According to HSE06 hybrid DFT, MgAl2Te2S2 (space group C2) has a calculated smallest direct gap of 2.67 eV.

According to HSE06 hybrid DFT, SrLa<sub>2</sub>WO<sub>7</sub> (space group Cmcm) has a calculated smallest direct gap of 3.16 eV, a theoretical density of 6.61 g/cc and an E<sub>compound</sub> − E<sub>competing</sub> phases of 54 meV/atom.

According to HSE06 hybrid DFT, calcium titanate-type magnesium aluminate has a calculated smallest direct gap of 7.13 eV.

At the HSE06 hybrid DFT level, NH<sub>4</sub>ZnF<sub>3</sub> (space group P-4m2) shows a calculated smallest direct gap of 7.44 eV and a theoretical density of 3.29 g/cc.

At the HSE06 hybrid DFT level, InSCl (space group F-43m) shows a calculated smallest direct gap of 2.93 eV and a calculated fundamental gap including spin–orbit effects of 2.91 eV.

At the r2SCAN meta-GGA level, CaTi<sub>2</sub>Nb<sub>4</sub>N<sub>10</sub> (space group Cm) shows a calculated smallest direct gap of 1.30 eV.

At the HSE06 hybrid DFT level, Cs<sub>2</sub>PtSe<sub>2</sub> (space group Immm) shows a calculated smallest direct gap of 2.52 eV and a calculated fundamental gap including spin–orbit effects of 2.03 eV.

At the HSE06 hybrid DFT level, AgCuGaBS<sub>4</sub> (space group Pc) shows a calculated smallest direct gap of 2.96 eV.

At the HSE06 hybrid DFT level, CsSiTe<sub>2</sub> (space group P4<sub>2</sub>/nmc) shows a calculated smallest direct gap of 2.32 eV and a calculated fundamental gap including spin–orbit effects of 2.21 eV.

At the HSE06 hybrid DFT level, InGaI<sub>4</sub> (space group Pnna) shows a calculated smallest direct gap of 2.34 eV and a calculated fundamental gap including spin–orbit effects of 2.29 eV.

According to HSE06 hybrid DFT, Ir2O3 (space group R-3c) (no spin) has a calculated smallest direct gap of 2.80 eV and a theoretical density of 13.24 g/cc.

At the HSE06 hybrid DFT level, SrTaOF<sub>5</sub> (space group Pmmn) shows a calculated smallest direct gap of 6.16 eV and a calculated fundamental gap including spin–orbit effects of 6.07 eV.